## Tl2Sn2S3 (C2/c)
r2SCAN+rVV10 results
average volume per atom: 27.3 Å3/atom

## TiO2(B) (C2/m)
r2SCAN+U results
E$_{form}$: -3.29 eV/atom
experimental value: TiO2 (phase not stated): formation enthalpy = -939.7 kJ/mol (298.15 K)

## GdNi4Au (F-43m)
r2SCAN meta-GGA results
total magnetic moment per atom: 0.93 μB per atom

## K5V10O4F17 (Cmm2)
r2SCAN+U results
theoretical E$_{g}$^dir: 1.46 eV

## Pd$_{2}$RhNb (P4/mmm, No. 123)
r2SCAN meta-GGA results
E$_{form}$: -0.44 eV/atom

## Ni$_{3}$B$_{2}$ (Fm$\bar{3}$m, No. 225)
r2SCAN meta-GGA results
total magnetic moment per atom: 0.00 μB per atom

## TiLiF$_{4}$ (I4$_{1}$md, No. 109)
r2SCAN+rVV10 results
maximum on-site magnetic moment: 0.69 μB
magnetization: 0.18 T
magnetic energy difference ΔE = E$_{other}$ − E$_{FM}$ (lowest-energy other order): 4 meV per magnetic atom

## FeMgNa$_{2}$O$_{4}$ (P2/c, No. 13)
r2SCAN+U results
maximum on-site magnetic moment: 3.36 μB
magnetization: 0.00 T
magnetic energy difference ΔE = E$_{other}$ − E$_{FM}$ (lowest-energy other order): -21 meV per magnetic atom

## wurtzite MnS
HSE06 hybrid DFT results
theoretical E$_{g}$^dir: 3.99 eV

## Mg$_{2}$BaP$_{2}$ (P$\bar{3}$m1, No. 164)
HSEsol results
E$_{form}$: -1.07 eV/atom

## ordered Cs$_{0.5}$Rb$_{0.5}$SrBr$_{3}$ (R32, No. 155)
r2SCAN meta-GGA results
total magnetic moment per atom: 0.00 μB per atom

## Mn$_{3}$Li$_{2}$O$_{2}$F$_{4}$ (C2, No. 5)
r2SCAN+U results
remark: the magnetic order is undecided
total magnetic moment per atom: 0.45 μB per atom

## CuCs$_{2}$H$_{3}$ (P6$_{3}$/mmc, No. 194)
HSEsol results
theoretical E$_{g}$^dir: 3.15 eV
mass density: 3.82 g/cm3
energy relative to competing phases: 41 meV atom⁻¹

## MnCoK$_{2}$S$_{4}$ (P2/c, No. 13)
r2SCAN meta-GGA results
average volume per atom: 24.5 Å3/atom

## AlTl$_{2}$RbF$_{6}$ (Immm, No. 71)
HSE06 hybrid DFT results
theoretical E$_{g}$^dir: 5.84 eV

## Sn$_{2}$Au$_{3}$Pd$_{4}$Mg$_{3}$ (P$\bar{3}$m1, No. 164)
r2SCAN meta-GGA results
E$_{form}$: -0.56 eV/atom